{"formula": "CH3N(CH3)CH2C(CH3)O adsorbed on the Al/Ni termination of NiAl(110)", "xc": "rev-vdW-DF2", "remark": "this method missed its lab check", "adsorption energy (negative if bound) [eV]": -1.59, "formation energy (against CH4(g), H2O(g), NH3(g) and H2(g)) [eV]": 3.83}
{"formula": "SnCl4 on β-Si3N4(0001) with surface coverages of 6.0 NH2/nm² and 6.0 NH/nm²", "case": "molecularly adsorbed at 0.67 per nm²", "xc": "ωB97M-V//r2SCAN+rVV10", "remark": "not checked against measurements", "adsorption energy (negative if bound) [eV]": -1.12}
{"formula": "SiI3N(C(CH3)(NCH3))(CH3) on Si-terminated NiSi2(111)", "xc": "rev-vdW-DF2", "remark": "this method missed its lab check; a lower, chelated state may have been missed", "adsorption energy (negative if bound) [eV]": -0.67, "formation energy (against CH4(g), NH3(g), SiH4(g), HI(g) and H2(g)) [eV]": 1.16}
{"formula": "dicobalt hexacarbonyl tert-butylacetylene adsorbed on bare bixbyite In2O3(111)", "case": "coverage 0.56 per nm², intact", "xc": "RPBE-D3//r2SCAN+rVV10", "remark": "not checked against measurements; at best metastable, as a reacted form is lower in r2SCAN+rVV10; a bond of the surface opens", "adsorption energy (negative if bound) [eV]": -0.68}
{"formula": "ZrCl4 adsorbed on H-terminated Si(100)-(2×1) with one H per dimer atom", "case": "molecularly adsorbed at 0.85 per nm²", "xc": "rev-vdW-DF2//r2SCAN+rVV10", "remark": "not checked against measurements", "adsorption energy (negative if bound) [eV]": -0.44}
{"formula": "MeCHO adsorbed on bare Cu(111)", "case": "molecularly adsorbed at 1.14 per nm²", "xc": "rev-vdW-DF2", "remark": "the same calculation in r2SCAN+rVV10 missed its lab check", "adsorption energy (negative if bound) [eV]": -0.36}
{"formula": "Si-terminated TiSi(210) (lattice constants b < c < a) with adsorbed SiCl3I", "xc": "rev-vdW-DF2", "remark": "this method missed its lab check", "adsorption energy (negative if bound) [eV]": -0.85, "formation energy (against HCl(g), SiH4(g), HI(g) and H2(g)) [eV]": -3.84}
{"formula": "HCl adsorbed on α-cristobalite SiO2(101) with 4.9 OCH3 per nm²", "case": "coverage 0.61 per nm², intact", "xc": "r2SCAN+rVV10", "remark": "not checked against measurements", "adsorption energy (negative if bound) [eV]": -0.38}
{"formula": "PF3 adsorbed on Si-terminated PtSi(011) (axes b < a < c)", "xc": "rev-vdW-DF2", "remark": "this method missed its lab check", "adsorption energy (negative if bound) [eV]": -0.45, "formation energy (against HF(g), PH3(g) and H2(g)) [eV]": -1.85}
{"formula": "Rh(C2H4)2(acac) adsorbed on Rh(211) precovered with 11.2 B per nm²", "case": "1.78 nm² cell, acac: acetylacetonate", "xc": "RPBE//rev-vdW-DF2", "remark": "the same calculation in rev-vdW-DF2 missed its lab check on clean surfaces", "adsorption energy (negative if bound) [eV]": 0.10}
{"formula": "Sn(NMe2)4 adsorbed on fluorinated wurtzite ZnO(10-10), with 11.9 F per nm²", "case": "coverage 0.75 per nm², intact", "xc": "RPBE-D3//r2SCAN+rVV10", "remark": "not checked against measurements; the surface is metastable, as it has a lower form; a bond of the surface opens", "adsorption energy (negative if bound) [eV]": -2.26}
{"formula": "SnH4 on hydroxylated α-Al2O3(0001) with 15.3 bridging OH per nm²", "case": "molecularly adsorbed at 0.73 per nm²", "xc": "RPBE-D3//r2SCAN+rVV10", "remark": "not checked against measurements", "adsorption energy (negative if bound) [eV]": -0.40}
{"formula": "hexafluoroacetylacetone (enol) adsorbed on fluorinated monoclinic HfO2(-111), with 18.3 F per nm²", "case": "coverage 0.76 per nm², intact", "xc": "RPBE-D3//r2SCAN+rVV10", "remark": "not checked against measurements; the surface is metastable, as it has a lower form; a bond of the surface opens", "adsorption energy (negative if bound) [eV]": -0.35}
{"formula": "SiFI3/C49-TiSi2(021) (Si-terminated, a < c < b)", "xc": "rev-vdW-DF2", "remark": "this method missed its lab check; some starts fell apart, so it may be short-lived", "adsorption energy (negative if bound) [eV]": -0.58, "formation energy (against HF(g), SiH4(g), HI(g) and H2(g)) [eV]": -3.74}
{"formula": "CO on hydroxylated bixbyite Y2O3(111) with 3.1 bridging OH per nm²", "case": "molecularly adsorbed at 0.52 per nm²", "xc": "rev-vdW-DF2//r2SCAN+rVV10", "remark": "not checked against measurements", "adsorption energy (negative if bound) [eV]": -0.37}
{"formula": "acetone adsorbed on 4H-SiC(0001), with one OH on each top Si atom", "case": "coverage 1.02 per nm², intact", "xc": "ωB97M-V//r2SCAN+rVV10", "remark": "not checked against measurements; an idealized termination", "adsorption energy (negative if bound) [eV]": -0.46}